Simulation summary

compound & symmetry & theory & electronic permittivity by r2SCAN \\
\hline
KLaSiO4 & Pnma, orthorhombic & r2SCAN meta-GGA & 2.96 \\
MgBeSi2P4 & I-4 & r2SCAN meta-GGA & 8.33 \\